bare TiN(100), MoCl5 adsorbed on a full inhibitor layer of trichloro(propyl)silane (bound by Si(nPr)Cl3 → SiC3H7Cl2* + Cl*; 1.7 per nm²), 1.78 nm² cell, gas at 10 Pa / transition-state theory on rev-vdW-DF2//r2SCAN+rVV10 (remark: not checked against measurements; with estimated vibrations) / log10 of the equilibrium fractional coverage by the intact molecule at 400 °C, ignoring reactions: 0.0